Calculated properties

We ran r²SCAN+rVV10 on a single Fe atom adsorbed on Si(111) with a monolayer of H (one atop each top-layer Si atom) (remark: the adatom is metastable, as it's lower once it enters or rearranges the surface; it lies within the top layers, so is no ordinary adatom) and found that its distance to the nearest Si atom (at its lowest site) is 2.28 Å, its height above the clean surface's outermost atom (at its lowest site) is -1.83 Å and its magnitude of its Hirshfeld spin moment (at its lowest site) is 1.79 μB.